ZnCu3O4 (Pm-3n) by SevenNet-l3i5 (machine-learned potential) -> Hill shear modulus 25.75 GPa, isotropic Young's modulus in the Voigt–Reuss–Hill (VRH) scheme 73.62 GPa, C11 281.6 GPa, C12 121.0 GPa, C44 9.00 GPa, Poisson's ratio (Hill) 0.430
MgLi2GeS4 (I-4) by BLYP -> mean atomic volume 22.2 A^3/atom
Ni3Te4 (C2/m) by DFT (r2SCAN) -> density ρ 8.005 g/cm³, mean nearest-neighbor separation 2.607 Å, lattice parameter a 12.65 Å, lattice parameter b 3.956 Å, cell parameter along the c axis 6.713 Å, conventional-cell β 122.0 °
strontium carbide (SrC2) (P-1) by DFT (PBEsol) -> lowest zone-center optical phonon frequency (negative if imaginary) 204.3 cm⁻¹